DFT results

silver subfluoride (Ag2F) [#164], (11-20) surface, 6.1 Å film
functional: r2SCAN+SOC
workfunction: 4.66 eV

α-MnTe [P63/mmc], (10-10) surface, 11.0 Å film
functional: DFT-LDA
remark: not the ground state
workfunction: 4.88 eV
experiment: MnTe (P63/mmc): work function = 5.14 eV (film, UPS)

Hf4CN3(11-20) [#166], 6.4 Å film
functional: revPBE
workfunction: 2.84 eV

CsCl-type AlRu(110), 10.6 Å film
functional: r2SCAN meta-GGA
workfunction: 4.77 eV

MoReS4 [#12], free-standing 2D crystal, 5 layers
functional: PBE+D3(BJ)
workfunction: 4.43 eV

1T-TiSe2 [#164], free-standing 2D crystal, 1 layer
functional: PBE+D2
workfunction: 5.33 eV

ReWS4 [#6], free-standing 2D crystal, 2 layers
functional: PBE+D3(BJ)
workfunction: 4.26 eV

AgCuNiSn [F-43m], (110) surface, 6.5 Å film
functional: DFT (PBEsol)
workfunction: 4.65 eV

Cu5Zn(10-10) [#164], 8.8 Å film
functional: DFT (PBE)
workfunction: 4.43 eV

LiFeP(100) [#129], 5.5 Å film
functional: r2SCAN+rVV10
remark: doubtful
workfunction: 4.40 eV

TiGe2(010) [#71], 8.8 Å film
functional: r2SCAN meta-GGA
workfunction: 4.22 eV

hcp Re(11-20) [#194], 9.6 Å film
functional: DFT (PBE)
workfunction: 4.48 eV
experiment: work function = 5.08 eV (single crystal, (11-20) face, clean surface, field emission)

gamma-TiCu [P4/nmm], (001) surface, 17.5 Å film
functional: DFT (PBEsol)
workfunction: 4.25 eV

TaNbN [P3m1], (11-20) surface, 4.6 Å film
functional: rev-vdW-DF2
workfunction: 3.80 eV

FeCoSi4 [C2/m], (001) surface, 19.3 Å film
functional: DFT (PBEsol)
remark: doubtful
workfunction: 4.79 eV

NiAg2Cu2Al5(010) [#8], 6.1 Å film
functional: DFT (PBEsol)
workfunction: 4.66 eV

Mo(111), 9.9 Å film
functional: DFT (PBE)
workfunction: 4.00 eV
experiment: work function = 4.3 eV (single crystal, (111) face, thermionic emission)

SnZnTe2 [#160], free-standing 2D crystal, 3 layers
functional: DFT-LDA
remark: doubtful
workfunction: 5.87 eV

C40 CrSi2(0001), 4.2 Å film
functional: DFT (PBEsol)
remark: doubtful
workfunction: 4.37 eV
experiment: CrSi2 (P6222): work function = 3.7 eV

V2RuCoSi2 [Pmn21], (100) surface, 5.5 Å film
functional: r2SCAN meta-GGA
workfunction: 4.72 eV

rocksalt ScS(001), 7.7 Å film
functional: DFT (PBEsol)
workfunction: 2.93 eV

Fe2AsI [#99], free-standing 2D crystal, 1 layer
functional: DFT-LDA
remark: doubtful
workfunction: 5.30 eV

marcasite-type RuSb2(100), 12.0 Å film
functional: DFT (PBE)
workfunction: 4.53 eV

BaSi(001) [#63], 6.1 Å film
functional: PBE+D3(BJ)
workfunction: 2.64 eV

TiNbC2(10-10) [#166], 4.5 Å film
functional: DFT (PBE)
workfunction: 4.11 eV

TiNbO4, (100) thin film, about 10 Å thick ({110} on the underlying tetragonal axes), with S for the outermost O
functional: DFT (PBEsol)
remark: doubtful
workfunction: 5.37 eV

TiTaGe2Si2(100) [#5], 4.3 Å film
functional: DFT (PBEsol)
workfunction: 4.41 eV

Bh-ordered CoPt(11-20), 9.4 Å film
functional: DFT (PBEsol)
workfunction: 4.94 eV

InSb, (100) thin film, about 12 Å thick, with N for the outermost Sb
functional: RPBE
workfunction: 4.55 eV

HfTaNbC3(11-20) [#156], 6.4 Å film
functional: DFT (PBEsol)
workfunction: 3.99 eV

AlSb(100) [#63], 8.2 Å film
functional: PBE+D4+SOC
workfunction: 4.50 eV
experiment: AlSb (zincblende, F-43m): work function = 4.86 eV

ZrNb3C4 [R-3m], (11-20) surface, 6.4 Å film
functional: DFT (PBEsol)
workfunction: 3.87 eV